Computed values

DFT-r2SCAN run on LiPdAlF6 [P-31c] finished: mean on-site interatomic force constant (IFC) for Li = 64 N/m, mean on-site interatomic force constant (IFC) for Pd = 210 N/m, mean on-site interatomic force constant (IFC) for Al = 387 N/m, mean on-site interatomic force constant (IFC) for F = 144 N/m
r2SCAN+U run on FeB4O7 [P2_1/m] finished: mean on-site interatomic force constant (IFC) for Fe = 172 N/m, mean on-site interatomic force constant (IFC) for B = 498 N/m, mean on-site interatomic force constant (IFC) for O = 421 N/m
DFT-r2SCAN run on Na2LuMoO4(PO4) [Ibca] finished: mean on-site interatomic force constant (IFC) for Na = 37 N/m, mean on-site interatomic force constant (IFC) for Lu = 257 N/m, mean on-site interatomic force constant (IFC) for Mo = 982 N/m, mean on-site interatomic force constant (IFC) for P = 1040 N/m, mean on-site interatomic force constant (IFC) for O = 300 N/m
DFT-r2SCAN run on Ag3PSe4 [Pmn2_1] finished: mean on-site interatomic force constant (IFC) for Ag = 45 N/m, mean on-site interatomic force constant (IFC) for P = 242 N/m, mean on-site interatomic force constant (IFC) for Se = 118 N/m